{"compound": "Y2ScCuAg2O6", "space_group": "C2, #5", "method": "PBEsol", "static dielectric constant": 12.3}
{"compound": "CsCuO", "space_group": "Cmcm", "method": "HSE06", "theoretical band gap [eV]": 2.43}
{"compound": "Ba4GeS5", "space_group": "I4, #79", "method": "vdW-DF-cx", "hole mass (harmonic mean over directions) [m_e]": 1.371}
{"compound": "NiAuIn intermetallic", "space_group": "Imma, #74", "system": "uniaxial strain ∥ [010]: +3%", "method": "WC", "theoretical band gap [eV]": 0.00}
{"compound": "Sr4ZnAu intermetallic", "space_group": "P4/mmm, #123", "method": "PET-OMat-S (machine-learned potential)", "volume [Å³/atom]": 39.8}
{"compound": "Si2Ge3", "space_group": "R3m", "method": "HSE06", "formation energy [eV/atom]": 0.02}
{"compound": "Pb2Cd2S3Te", "space_group": "Pm, #6", "method": "r2SCAN", "lowest optical phonon at the zone centre (negative if imaginary) [cm⁻¹]": 23.08, "mean electronic relative permittivity": 7.814, "long-wavelength refractive index (mean over directions)": 2.795}
{"compound": "cesium lithium indium fluoride Cs2LiInF6", "space_group": "P-3m1, #164", "method": "r2SCAN+D3(BJ)", "mean electron effective mass [m_e]": 0.59}
{"compound": "Ta2W", "space_group": "C2/m", "method": "PET-OMat-S (machine-learned potential)", "lowest optical phonon at the zone centre (negative if imaginary) [cm⁻¹]": 106.7}
{"compound": "CaAlAsO", "space_group": "P63mc, #186", "method": "N12-SX", "theoretical band gap [eV]": 2.90}
{"compound": "CuAl2-type Ta2Ni", "system": "-2% equibiaxial strain in (100)", "method": "r2SCAN", "lowest optical phonon at the zone centre (negative if imaginary) [cm⁻¹]": 84.17}
{"compound": "magnesium cadmium zinc sulfide Mg2CdZnS4", "space_group": "P-4m2, #115", "method": "HSE06", "remark": "doubtful: it includes the strain energy of another functional's geometry", "formation energy [eV/atom]": -1.22}
{"compound": "silver gold telluride AgAuTe2", "space_group": "C2/m, #12", "method": "r2SCAN+SOC", "theoretical band gap [eV]": 0.00}
{"compound": "nickel tin fluoride NiSnF6", "space_group": "R-3, #148", "system": "uniaxial strain ∥ [0001]: -3%", "method": "LDA", "largest spin moment on one atom [μB]": 1.676, "energy relative to the unstrained cell [meV/atom]": 2.061, "uniaxial stress, positive in tension [GPa]": -1.777}
{"compound": "AgCu5 intermetallic", "space_group": "P4/mmm, #123", "method": "r2SCAN", "formation energy [eV/atom]": 0.06}
{"compound": "Ta4Mo", "space_group": "P-1", "method": "r2SCAN", "theoretical band gap [eV]": 0.00}
{"compound": "strontium silver oxide SrAgO2", "space_group": "C2/m, #12", "system": "uniaxial strain ∥ [001]: +2.4%", "method": "PBEsol", "remark": "without LO-TO splitting", "highest zone-center phonon frequency [cm-1]": 517}
{"compound": "Zr3Mg intermetallic", "space_group": "Pmmm, #47", "system": "lattice fixed to that of Zr3Zn", "method": "LDA", "density of states within about 0.2 eV of the Fermi level [states/eV per atom]": 0.939}
{"compound": "TaRu3Co2 intermetallic", "space_group": "P-6m2, #187", "method": "SevenNet-0 (machine-learned potential)", "elastic constant C44 [GPa]": 38.81, "Poisson's ratio (Hill average)": 0.423, "longitudinal speed of sound in a polycrystal [km/s]": 4.516, "transverse speed of sound in a polycrystal [km/s]": 1.652, "elastic Debye temperature [K]": 231.5}
{"compound": "Mg2TaN3", "space_group": "Cmc21", "method": "HSE06", "remark": "doubtful: it includes the strain energy of another functional's geometry", "formation energy [eV/atom]": -1.12}
{"compound": "paramontroseite VO2", "space_group": "Pnma, #62", "system": "+2.4% equibiaxial strain in (010)", "method": "r2SCAN", "remark": "without LO-TO splitting", "highest zone-center phonon frequency [cm-1]": 592, "observed": "unstrained VO2 (low-temperature phase, P21/c): highest zone-centre phonon = 710 cm⁻¹ (infrared-active, E perpendicular to a_m, infrared spectroscopy)"}
{"compound": "tantalum gallium germanide Ta2GaGe", "space_group": "R3m, #160", "method": "r2SCAN", "formation energy [eV/atom]": -0.05}
{"compound": "rubidium potassium thallium chloride Rb2KTlCl4", "space_group": "P2/m, #10", "method": "RS-DDH", "theoretical smallest direct gap [eV]": 6.677}
{"compound": "Ga3AlAs3Bi", "space_group": "R3m, #160", "method": "PBEsol", "volume [Å³/atom]": 24.8}